[r2SCAN+rVV10] F-43m BP(110) on Cmc21 Bi2SiO5(110): work of separation W_sep = 0.84 J m⁻², minimum distance across the interface d_min = 1.43 Å, interface dipole potential step ΔV = 1.41 eV
[r2SCAN+rVV10] face-centered cubic Pb (100) on top of rhombohedral BaSiF6 (10-10) (remark: this method failed a lab check: work of separation): work of separation W_sep = 0.20 J m⁻²
[r2SCAN+rVV10] cubic NiAl (110) on top of tetragonal BaO2 (001) (remark: this method failed a lab check: work of separation): work of separation W_sep = 4.02 J m⁻²
[r2SCAN+rVV10] P63/mmc MnSb(10-10) on F-43m Li2AgSb(110) (remark: this method failed a lab check: work of separation): work of separation W_sep = 0.75 J m⁻²
[r2SCAN+rVV10] cubic InAs (110) on top of orthorhombic GeSe (001): work of separation W_sep = 0.41 J m⁻², minimum distance across the interface d_min = 2.48 Å, interface dipole potential step ΔV = 0.10 eV
[r2SCAN+rVV10] P-4m2 CdZnTe2(001) [zincblende (100)] on R3m GeTe(11-20): work of separation W_sep = 0.37 J m⁻², minimum distance across the interface d_min = 2.68 Å, interface dipole potential step ΔV = 0.32 eV
[r2SCAN+rVV10] A15 W (110) on top of monoclinic Cu6Sn5 (100): work of separation W_sep = 3.87 J m⁻², minimum distance across the interface d_min = 2.61 Å, contact potential Vc = 0.26 eV
[r2SCAN+rVV10] orthorhombic CrB (010) on top of cubic AlSb (100) (remark: this method failed a lab check: work of separation): work of separation W_sep = 2.97 J m⁻²
[r2SCAN+rVV10] tetragonal Zr3GeO8 (001) on top of tetragonal SrO2 (001): work of separation W_sep = 1.05 J m⁻², minimum distance across the interface d_min = 2.49 Å, interface dipole potential step ΔV = 0.91 eV
[r2SCAN+rVV10] Na (110)/anti-rutile-type Ti2N (110) interface: work of separation W_sep = 1.16 J m⁻², work of adhesion (capped at twice the metal surface energy) = 0.53 J m⁻², equilibrium contact angle = 0 deg, interfacial distance = 2.26 Å
[r2SCAN+rVV10] Pm-3m PaIr3(100) on Fm-3m ScSb(100): work of separation W_sep = 4.31 J m⁻², minimum distance across the interface d_min = 2.75 Å, contact potential Vc = 0.86 eV
[r2SCAN+rVV10] orthorhombic TcP3 (100) on top of hexagonal ZnO (10-10): work of separation W_sep = 1.52 J m⁻², minimum distance across the interface d_min = 1.70 Å, interface dipole potential step ΔV = 0.58 eV